Simulation summary

HISS gives the (010) face of ordered Hf0.5Ti0.5Ni (P21/m) (5.9 Å thin film) a calculated electronic band gap of 0.00 eV.

OFR2 gives Ir6Zn3Al2Ga (Cmmm) a calculated electronic band gap of 0.00 eV.

HSE06 predicts that the (100) face of CaRhCoP2 (I-4m2) (3.9 Å thin film) has a calculated electronic band gap of 0.00 eV.

r2SCAN+rVV10 gives the (010) surface of Ti3Ir2NiInAl2 (Amm2) (6.2 Å film) a calculated electronic band gap of 0.00 eV.